Computed values

According to r2SCAN-D4/SMD//B3LYP-D4 with 12 explicit outer waters, the aqueous half-reaction [WO2Cl2(OH)2]²⁻ + e⁻ ⇌ [WO3Cl2]³⁻ + H2O (remark: the method's mean absolute error on like measurements is 0.30 V; a species may have a lower form) has a standard reduction potential vs SHE of -1.84 V.

At the ωB97M-V/SMD//B3LYP-D4 with no outer waters level, the 2-electron reduction of aqueous [TeO₂F₃(OH)]²⁻, with uptake of 2 H⁺, to [TeOF₃(OH)]²⁻ and H₂O (remark: this method missed its lab check; the method's mean absolute error on like measurements is 0.49 V) shows a standard reduction potential vs SHE of 1.03 V.